Simulation summary

DFT-r2SCAN predicts that CeNiB<sub>4</sub> (I4/mmm) has an absorption of a small sphere in water (400 to 700 nm) of 18 μm²/μm³ and an absorption of a small sphere in water (700 to 1350 nm) of 5.2 μm²/μm³.

r2SCAN+rVV10 gives EuBi<sub>3</sub>O<sub>4</sub>Cl<sub>4</sub> (Pmm2) an electrons per atom (filled shells, Bi 6p) of 1.3, a band centre from the valence band top (filled shells, Bi 6p) of -3.37 eV, an electrons per atom (filled shells, O 2p) of 4.9, a band centre from the valence band top (filled shells, O 2p) of -2.41 eV, an electrons per atom (filled shells, Cl 3p) of 5.5 and a band centre from the valence band top (filled shells, Cl 3p) of -1.74 eV.

DFT-r2SCAN predicts that Ca<sub>2</sub>Sc<sub>4</sub>Sb<sub>3</sub>O<sub>2</sub> (I4/mmm) has a hydrostatic bulk modulus of 73.6 GPa.

DFT-r2SCAN predicts that ScPd<sub>4</sub>Pt (Cmmm) has a plasma frequency of 4.25 eV, a rms Fermi velocity of 3.30 ×10⁵ m/s, a resistivity times mean free path of 11.7 ×10⁻¹⁶ Ω m², a lowest plasma frequency of 4.16 eV, a highest plasma frequency of 4.31 eV and a resistivity times mean free path along best axis of 11.1 ×10⁻¹⁶ Ω m².

DFT-r2SCAN predicts that BaPaO3 (Pm-3m) has a mean Bader charge (Ba) of 1.57 e, a mean Bader charge (Pa) of 2.59 e and a mean Bader charge (O) of -1.39 e.

DFT-r2SCAN predicts that CaAuIn (P-6m2) has a states at Fermi level with spin-orbit coupling of 0.41 per eV per atom.

r2SCAN shifted to the HSE06 gap gives barium zinc oxysulfide (Pca2<sub>1</sub>) an onset of direct absorption at 1 per μm of 3.10 eV, a calculated onset above band gap of 0.04 eV, an onset of direct absorption at 10 per μm of 4.05 eV, a direct absorption at 589 nm of 0.00 per μm and an efficiency of an ideal solar cell 0.5 μm thick by direct absorption of 3.4 %.

r2SCAN+rVV10 gives LiTl<sub>2</sub>GdCl<sub>6</sub> (P-1) a mean Bader charge (Li) of 0.92 e, a mean Bader charge (Tl) of 0.79 e, a mean Bader charge (Gd) of 2.09 e and a mean Bader charge (Cl) of -0.76 e.